Simulation summary

1. C16H16N2Se4 (P-1), on the lattice of C16H16N2S4: r2SCAN+D3(BJ) mean nearest-neighbor separation 1.214 Å, average Se-site bond length (first coordination sphere) 1.868 Å
2. La-Pd-Ag compound La₂Pd₂Ag (#65), on the lattice of La2Ni2Ag: DFT-PBEsol mean nearest-neighbor separation 2.723 Å, ⟨dNN⟩ (Pd site, 9-fold coordination) 2.867 Å